When a native oxygen interstitial paired with a native oxygen interstitial (O_i–O_i) in monoclinic HfO2 (charge +2, atom: Hf with 8 O at 2.05 to 2.29 Å, 2.3 Å from the defect) is calculated with PBEsol ΔSCF on r²SCAN geometries (remark: such values missed their lab check, which had only other elements; the frozen core may make Hf's shifts 10 to 20% too large), the Hf 4f core-level shift relative to the perfect crystal is 0.67 eV.
We ran r²SCAN+rVV10 on Al(NMe2)3 adsorbed on hydroxylated anatase TiO2(001), with 4.7 terminal OH per nm² (coverage 0.78 per nm², reacted: AlC6H20N3 (with H2 from the surface, on O)) (remark: not checked against measurements; the real surface's reconstruction is left out; counts from the monomer, though the vapour can be largely dimers; other products may be lower) and found that its reactive adsorption energy E_ads vs. gas-phase adsorbate (more negative = stronger binding) is -3.53 eV.
We ran LAK on r²SCAN geometries on an In atom (bonded to 5 O; 3.81 Å from the defect) at an O vacancy holding one H (charge +1; as H on metal; the missing O was bonded to 3 Ga and 1 Zn; nearest metals Ga at 2.1 Å, Zn at 2.2 Å, Ga at 2.4 Å, Ga at 2.5 Å and Ga at 3.1 Å) in low-density amorphous InGaZnO4 (5.53 g/cm³) (remark: such values missed their lab check, which had only other elements; a learned potential made the glass; the structure isn't a minimum in HSE06) and found that its quadrupole coupling constant C_Q of ¹¹⁵In is 116 MHz.
When cyclo[CH2CH2CH2CH2CH2](ads) on Ru(10-11) is calculated with optB88-vdW//rev-vdW-DF2 (remark: the same calculation in rev-vdW-DF2 missed its lab check), the Ead (negative = bound) is -0.75 eV and the energy of formation from CH4(g) and H2(g) is 2.73 eV.
We ran r²SCAN+rVV10 on the 180° polarization domain wall on the (010) plane of orthorhombic Hf0.750Ti0.250O2 (space group No. 29, Pca2_1) (tetragonal order parameter not reversed, polar layers in phase, one randomly generated arrangement with 216 sites) (remark: not checked against measurements) and found that its wall energy is 401 mJ/m² and its mean barrier for the wall to move one step, held flat (with oxygen staying in its cation tetrahedron) is 206 mJ/m².
We ran r²SCAN-D4//ωB97X-D3(BJ) on the gas-phase ion-pair formation e⁻ + BMe2(NH3) → BMe2⁻ + NH3⁺ + e⁻ (remark: not checked against measurements) and found that its thermodynamic threshold (T = 0 K) is 10.93 eV.
When the reaction Ga* + F* + Al(CH3)3(g) → Ga(CH3)* + AlF(CH3)2(g) at a top Ga atom (originally bonded to 5 F) on GaF3(01-12) at its fivefold site (2.01 nm² cell) is calculated with ωB97M-V//r²SCAN+rVV10 (remark: not checked against measurements; a state may be metastable), the reaction energy of ligand uptake is -0.63 eV.
When the reaction Si2H6(g) → Si2H5* + H* (dissociative adsorption) at the two atoms of one dimer (bare Si and bare Si) on unpassivated, adsorbate-free Si(001) surface, 2×1 (surface cell area 2.36 nm²) is calculated with transition-state theory on HSE06-D3(BJ)//r²SCAN+rVV10 (remark: r2SCAN+rVV10 missed its lab check on barriers), the log rate (base 10, s⁻¹ per free site) with the gas at 1 Torr as the initial state, at 600 °C is 4.3, the log rate (base 10, s⁻¹ per free site) with the gas at 1 Torr as the initial state, at 800 °C is 3.8, the log rate (base 10, s⁻¹ per free site) with the gas at 1 Torr as the initial state, at 1000 °C is 3.5, the log₁₀ of the first-order rate constant for reaction from the adsorbed state, in s⁻¹, at 400 °C is 10.1, the log₁₀ of the first-order rate constant for reaction from the adsorbed state, in s⁻¹, at 600 °C is 10.4 and the log₁₀ of the first-order rate constant for reaction from the adsorbed state, in s⁻¹, at 800 °C is 10.7.
When a pair of neutral Nb and Ba atoms in vacuum (lowest-energy state found, with respect to the isolated atoms) is calculated with scalar-relativistic ωB97M-V (remark: not checked against measurements), the pair potential V(r) at r = 0.8 Å is 644.9 eV, the pair potential V(r) at r = 0.9 Å is 412.8 eV, the pair potential V(r) at r = 1 Å is 272.5 eV, the pair potential V(r) at r = 1.1 Å is 181.8 eV, the pair potential V(r) at r = 1.2 Å is 122.0 eV and the pair potential V(r) at r = 1.3 Å is 82.10 eV.
When an O atom (of a hydroxyl; neighbours In at 2.10 Å (which has 4 O), In at 2.29 Å (6 O), In at 2.38 Å (6 O); H at 1.002 Å; 1.0 Å from the defect) at interstitial H (charge +1; as a hydroxyl; nearest metals In at 2.5 Å, In at 2.7 Å, In at 2.8 Å, In at 2.8 Å and In at 2.9 Å) in a-InZnO (In:Zn = 5:1) is calculated with HSE06 ΔSCF on r²SCAN geometries (remark: a learned potential made the glass; without the cell's charged background, about 0.2 eV higher per unit of positive charge), the core-electron binding energy shift ΔCEBE of O 1s from the O mean in the defect-free film is 1.56 eV.
When the adsorbed product of the step Ta-O-H* + HfCl4 → Ta-O-HfCl3* + HCl (earlier: TaCl5 binds at O-H and loses Cl as HCl, then H2O replaces the grafted group's Cl with OH, releasing HCl (four times)) on α-cristobalite SiO2(101) with 4.9 single silanols per nm² (coverage 0.61 per nm²) is calculated with r²SCAN on r²SCAN+rVV10 geometries (remark: the product may have lower forms), the adsorbate-induced VL shift vs. the surface before adsorption is 0.12 eV.
We ran r²SCAN + defect scattering theory on RhSi (P213) (remark: not checked against measurements; only the initial slope, as a whole at.% may add far less) and found that its residual resistivity per at.% excess Si in the dilute limit, with Rh vacancies as the compensating defect is 200 micro-ohm cm.
When bulk InAs (F-43m) in which 1.56% of the indium sites are occupied by beryllium (impurity density 2.8×10²⁰ cm⁻³) (periodically arranged neutral impurities, cell dimensions from r2SCAN+rVV10 for the undoped crystal, no spin-orbit interaction) is calculated with LAK on r²SCAN geometries (remark: not checked against measurements), the number of mobile holes per impurity atom is 1.
We ran r²SCAN with spin–orbit coupling on YB6 (Pm-3m) (r2SCAN-relaxed structure) and found that its vF (Fermi-surface average) is 10.8 ×10⁵ m/s.
We ran scalar-relativistic r²SCAN on a pair of neutral Zr and Bi atoms in vacuum (best candidate found for the electronic ground state) and found that its energy of the next electron configuration found above the lowest at 1.1 Å separation is 0.69 eV, its energy of the next electron configuration found above the lowest at 1.2 Å separation is 0.05 eV, its energy of the next electron configuration found above the lowest at 1.3 Å separation is 0.31 eV, its energy of the next electron configuration found above the lowest at 1.6 Å separation is 0.23 eV, its energy of the next electron configuration found above the lowest at 1.8 Å separation is 0.18 eV and its energy of the next electron configuration found above the lowest at 2 Å separation is 0.07 eV.
When a pair of neutral Zr and Ba atoms in vacuum (different orbitals for different spins, lowest state found) is calculated with scalar-relativistic MP2 (remark: unlike r2SCAN's), the number of excess majority-spin electrons at a distance of 0.9 Å is 0.00, the number of excess majority-spin electrons at a distance of 1 Å is 0.00, the number of excess majority-spin electrons at a distance of 2 Å is 0.00 and the number of excess majority-spin electrons at a distance of 2.2 Å is 0.00.
When the gas-phase dissociative electron attachment e⁻ + ZrCpH → ZrCp⁻ + H is calculated with PBE0-D3(BJ)//ωB97X-D3(BJ) (remark: not checked against measurements), the thermodynamic threshold (T = 0 K) is 2.38 eV.
When atomic aluminum adsorbed on nickel (111) is calculated with rev-vdW-DF2, the q_Bader(ads) is 0.99 e, the ΔΦ (after minus before adsorption) at one adsorbate per 0.85 nm² is -0.48 eV and the highest harmonic vibrational frequency of the adsorbate is 277 cm^-1.
When the gas-phase abstraction AlCl3 + SiH3 → AlCl2 + SiH3Cl is calculated with transition-state theory with Eckart tunneling on ωB97M-V//ωB97X-D3(BJ), the log₁₀ of the second-order rate constant (cm³ molecule⁻¹ s⁻¹) in the infinite-pressure limit at 100 °C is -17.8, the log₁₀ of the second-order rate constant (cm³ molecule⁻¹ s⁻¹) in the infinite-pressure limit at 200 °C is -16.9, the log₁₀ of the second-order rate constant (cm³ molecule⁻¹ s⁻¹) in the infinite-pressure limit at 300 °C is -16.2 and the log₁₀ of the second-order rate constant (cm³ molecule⁻¹ s⁻¹) in the infinite-pressure limit at 400 °C is -15.8.
When tricarbonyl(trimethylenemethane)ruthenium adsorbed on bare NiSi(010) slab cut from the Pnma cell with b as its shortest edge (in-plane cell area 1.13 nm², pressure of the gas 10 Pa) is calculated with transition-state theory on r²SCAN+rVV10 (remark: not checked against measurements; a lower, reacted state exists; the adsorbed molecule has a nearly broken bond; the slab has a lower form), the log10(θ) at adsorption-desorption equilibrium for the intact molecule, 250 °C, reactions ignored is 0.0.
We ran r2SCAN on Be on Al's site in α-Al2O3 (R-3c) (charge +1, C1 but nearly C3 symmetry, local vibrational mode: the highest of 2) (remark: may lie within the host's longitudinal optical band) and found that its proportion of the vibrational mode's kinetic energy localised on the beryllium of the defect is 0.58, its KE(O)/KE(mode) for O at 1.59 Å from defect Be (higher ratio of 2 such atoms) is 0.11, its fraction of the mode's kinetic energy on an O atom 1.59 Å from the defect's Be (smaller fraction of 2 such atoms) is 0.10 and its vibration angle of the defect's Be atom with respect to the c-axis is 89 deg.
We ran transition-state theory with Eckart tunneling on ωB97M-V//ωB97X-D3(BJ) on the gas-phase reaction HfCl4 + SiF(OH)(OSiH3)2 → Hf(OSiF(OSiH3)2)Cl3 + HCl (second reactant: a molecular model of a silanol beside a fluoride; surface modeled: silica) (remark: not checked against measurements; another of the model's groups binds in the highest saddle, which may lie too low; overstated, as the saddle lies below the reactants) and found that its common logarithm of the limiting high-pressure reaction probability per collision at 100 °C is -5.6, its common logarithm of the limiting high-pressure reaction probability per collision at 200 °C is -5.9, its common logarithm of the limiting high-pressure reaction probability per collision at 300 °C is -6.1 and its common logarithm of the limiting high-pressure reaction probability per collision at 400 °C is -6.2.
We ran RPBE on r²SCAN+rVV10 geometries on Ti/1T-TiS2 monolayer with one upper-face S monovacancy (one Ti atom, no substrate) (remark: not checked against measurements; a trap on the path costs more to leave; assumes that the spin changes freely) and found that its penetration barrier from above, relative to the landing site is 0.93 eV and its bottom-to-top penetration barrier (Eb) from the as-landed adsorbed state is 1.42 eV.
When an adlayer of CH2CHCHCH2 on Rh(211) (1.07 nm² cell) is calculated with optB88-vdW//rev-vdW-DF2 (remark: at best metastable in rev-vdW-DF2; a forced packing, past saturation), the adsorption energy per adsorbate averaged over the adlayer, 4.7 per square nanometre, negative if bound is -1.35 eV.
We ran ωB97M-V/SMD//B3LYP-D4 on Ge-H oxidation of Ge(GeH3)3-H (Ge cluster model) by CH3COOOH(aq) (+3 explicit H2O, 1 M etchant, 1-step oxidation) (remark: this method missed its lab check; B3LYP-D4 and ωB97M-V disagree, so the saddle may be misplaced; probably too high, as this functional overestimates saddles with a long O-O bond; ωB97M-V's barriers for Ge and SiGe are far above those from measured etch rates) and found that its Gibbs free energy of activation ΔG‡ at 25 °C for the greatest climb from the reactants or any previously reached minimum is 117.7 kJ mol⁻¹, its log10 of the reaction rate per bond in 1/s from the Eyring equation at 25 °C with 1 M etchant is -7.8 and its Eyring log(k2/M⁻¹ s⁻¹) per bond at 25 °C and infinite dilution is -7.8.
When Y4PtGa12 (Im-3m) (r2SCAN structure) is calculated with LAK, the vF (Fermi-surface average) is 7.10 ×10⁵ m/s.
When the (22-43)[1-100] symmetric tilt grain boundary in hcp Os is calculated with RPBE (remark: the same calculation in r2SCAN missed its lab check), the grain boundary formation energy is 2.468 J m-2.
We ran PBE0-D3(BJ)//ωB97X-D3(BJ) on gas-phase ligand exchange between Co(TMEDA)Cl2 and Si2H6 to give CoH(TMEDA)Cl and SiH3SiH2Cl (tmeda: tetramethylethylenediamine) (remark: not checked against measurements; the saddle lies below the separated products) and found that its enthalpy of activation at 298 K relative to the separated reactants on the quartet path is 88.0 kJ mol⁻¹.
When H atom transfer from adsorbed N(CH3)2 to the Si-terminated Mo3Si(110) surface, leaving CH3NCH2* is calculated with RPBE//rev-vdW-DF2 (remark: not checked against measurements), the ΔE_rxn (species adsorbed separately) is 0.55 eV.
We ran r²SCAN-D4/SMD//B3LYP-D4 on the aqueous reaction with reactants CH3C(O)OOH and Si(GeH3)3(SiH2OH) and products CH3COOH and Si(GeH3)3(OSiH2OH) (1 M undissociated species in pure water, implicit solvent only) (remark: checked against only a few measurements) and found that its ΔG of reaction (25 °C) is -484.8 kJ mol⁻¹.
When the intrinsic stacking fault on (111) in BAs (F-43m) (in-plane biaxial strain of +2% (positive = tensile)) is calculated with HSE06 on r²SCAN geometries (remark: not checked against measurements), the fault energy per unit area is 95.9 mJ/m².
We ran rev-vdW-DF2//r²SCAN+rVV10 on the etch reaction HfF4(s) + HCOOH(g) → HfF3(HCOO)(g) + HF(g) of bulk solid phase of HfF4 (C2/c) (remark: only r2SCAN+rVV10 has a lab check's verdict) and found that its overall reaction energy, normalised to the number of atoms removed is 2.23 eV.